Simulation summary

Crystal, Method, Remark, Activation barrier from the adsorbed reactant [eV]
the reaction SiBr3* → SiBr2* + Br* on Mo(110), RPBE//rev-vdW-DF2, the saddle is mainly another motion than the bond's breaking; further bonds break past the saddle, 0.06